Computed values

We ran r²SCAN+D3(BJ) on the (110) surface of NbMo8 (I4/mmm) (6.7 Å film) and found that its surface energy σ is 3.63 J m⁻².
We ran r²SCAN on monoclinic Cd3Zn2S3Te2(010) (No. 8) (8.3 Å thick) and found that its surface energy σ is 0.33 J m⁻².
We ran DFT-LDA on orthorhombic HfCoSi(010) (No. 62) (3.8 Å thick) (remark: doubtful: it includes the strain energy of another functional's geometry) and found that its surface energy σ is 2.73 J m⁻².
We ran DFT-LDA on rhombohedral Ca4S3(10-11) (No. 166) (6.8 Å thick) (remark: doubtful: it includes the strain energy of another functional's geometry) and found that its surface energy σ is 1.11 J m⁻².
We ran HSE on rhombohedral Zr2B(11-20) (No. 160) (7.9 Å thick) (remark: doubtful: it includes the strain energy of another functional's geometry) and found that its surface energy σ is 2.23 J m⁻².
When orthorhombic Ca2MgSbBi(100) (No. 36) (9.4 Å thick) is calculated with r²SCAN+SOC (remark: doubtful: it includes the strain energy of another functional's geometry), the surface energy σ is 0.81 J m⁻².
When orthorhombic TaNiB(001) (No. 63) (7.6 Å thick) is calculated with GGA-PBEsol, the surface energy σ is 3.45 J m⁻².
We ran GGA-PBEsol on cubic Ni8N(111) (No. 225) (16.4 Å thick) and found that its surface energy σ is 2.25 J m⁻².
We ran MACE-MPA-0 (machine-learned potential) on orthorhombic BaPdCl4(010) (No. 60) (12.4 Å thick) and found that its surface energy σ is 0.17 J m⁻².
When trigonal In2GaAs2Sb(10-10) (No. 164) (10.2 Å thick) is calculated with r²SCAN, the surface energy σ is 0.28 J m⁻².
We ran HSE on monoclinic Hf2NbVN4(010) (No. 8) (4.7 Å thick) (remark: doubtful: it includes the strain energy of another functional's geometry) and found that its surface energy σ is 2.75 J m⁻².
We ran PET-OMat-S (machine-learned potential) on trigonal Hf3VAl2C2(11-20) (No. 156) (4.7 Å thick) and found that its surface energy σ is 2.15 J m⁻².
We ran PET-OMat-S (machine-learned potential) on monoclinic Mn3Co2(001) (No. 15) (8.7 Å thick) and found that its surface energy σ is 3.02 J m⁻².
When the (100) surface of Zr4TaC4 (I4/m) (3.6 Å film) is calculated with HSE (remark: doubtful: it includes the strain energy of another functional's geometry), the surface energy σ is 2.61 J m⁻².
When monoclinic Ba4Sr3Ca2(010) (No. 12) (6.7 Å thick) is calculated with vdW-DF3-opt2 (remark: doubtful: it includes the strain energy of another functional's geometry), the surface energy σ is 0.39 J m⁻².
We ran r²SCAN+rVV10 on the (110) surface of PdNi2Al3 (P4/mmm) (8.2 Å film) and found that its surface energy σ is 1.83 J m⁻².
We ran PET-OMat-S (machine-learned potential) on the (100) surface of Ag3AsSe4 (Pmn21) (4.0 Å film) and found that its surface energy σ is 0.26 J m⁻².
When the (110) surface of ZrNbN (P4/nmm) (9.3 Å film) is calculated with HSE (remark: doubtful: it includes the strain energy of another functional's geometry), the surface energy σ is 1.93 J m⁻².
When the (110) surface of CaRu2Ga3 (Cmcm) (6.0 Å film) is calculated with DFT-LDA (remark: doubtful: it includes the strain energy of another functional's geometry), the surface energy σ is 1.65 J m⁻².
When tetragonal Ti4CoZn3(110) (No. 123) (8.5 Å thick) is calculated with GGA-PBEsol, the surface energy σ is 2.01 J m⁻².
When tetragonal Hf4VN4(100) (No. 87) (13.8 Å thick) is calculated with HSE (remark: doubtful: it includes the strain energy of another functional's geometry), the surface energy σ is 2.04 J m⁻².
When orthorhombic In2AlN2As(100) (No. 44) (5.5 Å thick) is calculated with r²SCAN, the surface energy σ is 1.09 J m⁻².
When tetragonal SrInP(100) (No. 129) (4.3 Å thick) is calculated with HSE (remark: doubtful: it includes the strain energy of another functional's geometry), the surface energy σ is 0.68 J m⁻².
We ran PET-OMat-S (machine-learned potential) on trigonal Mo3MnAl2C2(11-20) (No. 156) (5.9 Å thick) and found that its surface energy σ is 2.35 J m⁻².